- Ru (ruthenium), (10-10)-oriented slab, ~12 Å thick, outermost Ru replaced by Ir: PW91 electronic density of states near the Fermi level (within about 0.2 eV) 1.086 states/eV per atom
- Ta3CN2 (space group No. 38), (010) facet, d_slab = 18.5 Å: DFT-PBE electronic density of states near the Fermi level (within about 0.2 eV) 0.345 states/eV per atom
- Sc2SeTe2 (space group No. 166), 2D form, 2-layer: PBE+D2 electronic density of states near the Fermi level (within about 0.2 eV) 0.106 states/eV per atom
- NiCu5 (space group C2/m), (010) surface, 7.2 Å film: DFT-PBE electronic density of states near the Fermi level (within about 0.2 eV) 0.438 states/eV per atom
- IrAsI (space group P3m1), sheet, 2 layers: DFT-PBE electronic density of states near the Fermi level (within about 0.2 eV) 0.630 states/eV per atom
- ordered Hf0.5Ti0.5Si2 (space group No. 22): DFT-PBE electronic density of states near the Fermi level (within about 0.2 eV) 0.347 states/eV per atom
- W2MoN3 (space group Cm), (010) surface, 5.7 Å film: r²SCAN+D3(BJ)-ATM electronic density of states near the Fermi level (within about 0.2 eV) 0.287 states/eV per atom
- marcasite LiO2 (space group Pnnm): DFT-PBE electronic density of states near the Fermi level (within about 0.2 eV) 0.621 states/eV per atom
- Ni (space group Fm-3m), (001) surface, 3.5 Å film: DFT-PBEsol electronic density of states near the Fermi level (within about 0.2 eV) 1.683 states/eV per atom, near-E_F spin polarization -76.76 %, max. atomic spin moment m_s 0.698 Bohr magnetons
- Ta2Se (space group P4/nmm), (100) surface, 8.4 Å film: rev-vdW-DF2 electronic density of states near the Fermi level (within about 0.2 eV) 1.053 states/eV per atom
- CuZn (space group R-3m): DFT (LDA) electronic density of states near the Fermi level (within about 0.2 eV) 0.270 states/eV per atom, Fermi-surface average of v_F 11.50 10⁵ m/s
- face-centered cubic gold, (111) facet, d_slab = 11.8 Å: WC electronic density of states near the Fermi level (within about 0.2 eV) 0.311 states/eV per atom